DFT results

When SrNi₂Ge₂(101) (I4/mmm, no. 139) (slab thickness = 7.6 Å) is calculated with DFT-r2SCAN, the WF is 4.25 eV.